First-principles data

Compound	Symmetry	experiment	Functional	Rigidity modulus [GPa]	Young's modulus [GPa]
rosiaite-type lead metaantimonate	-	-	DFT (r2SCAN)	48	124
monoclinic La₃YSc₄O₁₂	Pm	-	DFT (r2SCAN)	86	220
cubic YMn₃Al₄O₁₂	Im3̄	-	r2SCAN+U	149	368
monoclinic CuNbTe₂	P2₁/m	-	r2SCAN+rVV10	43	109
La4Ga2Sn5	C2/m	-	DFT (r2SCAN)	23	59
orthorhombic YMnSi	Pnma	-	DFT (r2SCAN)	58	142
monoclinic CaCd₂Se₃	Cc	-	DFT (r2SCAN)	10	27
magnesium oxide	-	shear modulus 131 GPa, Young's modulus 332 GPa (Kodak Irtran 5)	r2SCAN+U+rVV10	138	326